Task: estimate the r²SCAN molecular dynamics result for the recoil ejection of Hf from the surface of reconstructed bare m-HfO2 (001) doped with S on O sites (2.8 nm⁻²) (kick along the outward normal to the Hf atom, which has 4 Hf-O and 2 Hf-S bonds to the surface and lies 1.16 Å below the highest atom, 1.06 nm² cell at 0 K, one trajectory after a recoil of 16.98 eV).
Answer: angle of its flight from the normal (as the HfOS comes clear) 33 degrees, kinetic energy of its lateral motion (as the HfOS comes clear) 0.38 eV, kinetic energy of its rotation and vibration (as the HfOS comes clear) 0.71 eV, kinetic energy of the slab (as the HfOS comes clear) 2.73 eV and largest displacement in the slab (as the HfOS comes clear) 1.10 Å